Calculated properties

* Sn5SSe4 [I4/mmm]: PET-MAD-S 1.6 (machine-learned potential) (remark: without LO-TO splitting) highest Γ-point phonon frequency 175 cm^-1
* Pt$_4$Yb$_3$ [#148], Pd dopant on a Pt site (site 1 of 3), sublattice concentration 1/16: HSE06 average DOS within approximately ±0.4 eV of the Fermi level 1.351 states/eV per atom
* LaIr2GaGe [P4/nmm], neutral Ga interstitial, 30-atom cell: r2SCAN+SOC average DOS within approximately ±0.4 eV of the Fermi level 0.427 states/eV per atom
* SrSiAs$_2$ [#122]: MS2 harmonic average of the effective mass of holes over crystal directions 0.317 m_0
* Bi$_2$HgSn$_2$ [#2], (001) face, 11.5-Å-thick slab: HSE12 average DOS within approximately ±0.2 eV of the Fermi level 0.449 states/eV per atom
* Ga2AlN2P [Imm2], (100) surface, 8.5 Å film: HISS (remark: doubtful: it includes the strain energy of another functional's geometry) surface formation energy 1.06 J m-2
* Cr2InTe4 [I41/amd], Ni substituting for Cr, 1 in 8: HSE06 (remark: doubtful) total magnetic moment per cell 21.45 Bohr magnetons, largest on-site spin moment 3.506 Bohr magnetons
* In$_8$Au$_2$Ir$_2$Ca$_3$Sr [#8]: GGA-PBEsol average volume per atom 22.9 A^3/atom
* monoclinic NaOH [P21/m], neutral O vacancy, 24-atom cell: r²SCAN average nearest-neighbor outward relaxation at the defect site -0.825 Å, maximum atomic displacement in the host lattice 0.829 Å
* Ag2HgBr4 [I-42m], (101) surface, 5.4 Å film: HSE06 electron affinity 4.03 eV
* Ni7Ge4 [P-6m2], neutral Ni-on-Ge antisite (10-fold site), 33-atom cell: MVS average DOS within approximately ±0.4 eV of the Fermi level 0.589 states/eV per atom
* Pt$_7$CaBa$_2$B$_2$ [#12], neutral B vacancy, 36-atom supercell, referenced to the pure elements: PET-MAD-S 1.6 (machine-learned potential) E$_{form}$ 1.17 eV
* Ca$_6$S$_5$ [#12]: r²SCAN calculated energy gap 0.49 eV
* In2PSb [I-42d], (110) surface, 4.4 Å film: GGA-PBEsol surface formation energy 0.44 J m-2
* Ni$_5$Fe [#123]: GGA-PBEsol magnetic moment per atom 0.93 Bohr magnetons per atom
* D03 Fe3Ga [Fm-3m], Sc substituting for Ga, 25% Sc: PBEsol+SOC average DOS within approximately ±0.4 eV of the Fermi level 0.927 states/eV per atom, total magnetic moment per cell 25.57 Bohr magnetons, largest on-site spin moment 2.492 Bohr magnetons, magnitude of the largest atomic orbital magnetic moment 0.088 Bohr magnetons